First-principles data

Compound  Space group  System  Method  Remark  Mean electron mass [m_e]
MgAl₂HfO₆  P4/mmm  at 6 GPa  mBJ  doubtful  0.84